First-principles data

HfZn5 [Cmmm]; GGA-PBEsol; cell volume per atom: 15.1 A^3/atom
SiSO [I2_12_12_1]; r2SCAN meta-GGA; density: 2.279 g/cm³; avg. NN distance rNN: 1.795 Å; a-axis length: 4.758 Å; lattice parameter b: 5.673 Å; lattice parameter c: 8.222 Å; average distance from S to its 2 nearest neighbors: 2.116 Å
MgCO3 [P321], +2% uniaxial strain along [0001]; r2SCAN meta-GGA; ⟨ε⊥⟩: -0.330 %
Ta2NbIn [P4/mmm]; GGA-PBEsol (remark: doubtful); mean magnitude of the group velocity on the Fermi surface: 3.441 10⁵ m/s; unscreened plasma frequency along c: 3.165 eV; ρ0λ along c: 21.88 10⁻¹⁶ Ω m²